Simulation summary

SnCuON in Pmc21, (110) slab | DFT-r2SCAN | work function 5.40 eV
AlMn3V2 in P-3m1, (10-13) slab | DFT-r2SCAN | work function 4.38 eV
CaGeN in P4/nmm, (111) surface | DFT-r2SCAN | work function 3.15 eV
Sc6Mg2N in Fm-3m, (110) surface | DFT-r2SCAN | work function 3.46 eV
Al2ZnAu2 in Pmmn, (100) slab | DFT-r2SCAN | work function 4.62 eV
WLuN2 in Pnma, (010) slab | r2SCAN+rVV10 | work function 3.64 eV
AlFe4 in I4/m, (231) slab | DFT-r2SCAN | work function 4.50 eV
Ti2TaC in C2/m, (101) surface | DFT-r2SCAN | work function 3.52 eV